Computed values

With AM05, we obtain for ordered Cu₃Sn₀.₅Si₀.₅ in Pmm2 (-1.2% uniaxial strain along [010]) a DOS within ~0.2 eV of EF of 0.242 states/eV per atom, an E(ε) − E(0) of 0.584 meV/atom and a tension-positive uniaxial stress of -1.069 GPa.